1. magnesium tin sulfide (Mg₂SnS₄) in P-3m1: PBEsol E_f -0.99 eV per atom
2. SbAl₄PAs₄ in Imm2: MACE-MPA-0 (machine-learned potential) E_f -0.32 eV per atom
3. BaMoAsO₆ in P-31c: MS1 (remark: doubtful: it includes the strain energy of another functional's geometry) E_f -2.09 eV per atom
4. zirconium tantalum gallium carbide (Zr₃TaGa₂C₂) in P-3m1: PBEsol E_f -0.75 eV per atom
5. Ta₆W₅Co intermetallic in Immm: MACE-MPA-0 (machine-learned potential) E_f -0.10 eV per atom
6. Mo3WTe8 in Imm2: MS2 (remark: doubtful: it includes the strain energy of another functional's geometry) E_f -0.26 eV per atom
7. Ga₄AlBN₆ in P3m1: PET-OMat-S (machine-learned potential) E_f -0.60 eV per atom
8. TaVIr₁₀ intermetallic in Imm2: PET-OMat-S (machine-learned potential) E_f -0.32 eV per atom